DFT results

## Fe8N7 [P-42m]
r2SCAN results
total magnetic moment per atom: 0.00 μB/atom

## Ba2TaO3(BO3) [Cc]
r2SCAN results
total magnetic moment per atom: 0.00 μB/atom

## SrZn₂N₂ [P3̄m1, trigonal]
r²SCANh results
total magnetic moment per atom: 0.00 μB/atom

## Cs2SbBrCl5 [P4/mmm]
HSEsol results
total magnetic moment per atom: 0.00 μB/atom

## RhCuSi [Pnma]
r2SCAN results
total magnetic moment per atom: 0.00 μB/atom

## Y₃CrO₄Se₂ [P3̄m1, trigonal]
r²SCAN+rVV10 results
remark: the magnetic order is undecided
total magnetic moment per atom: 0.30 μB/atom

## K₂SiO₃ [Cmc2₁, orthorhombic]
PBE results
total magnetic moment per atom: 0.00 μB/atom

## MnRuPt₆ [Fm3̄m, cubic]
r2SCAN results
total magnetic moment per atom: 0.00 μB/atom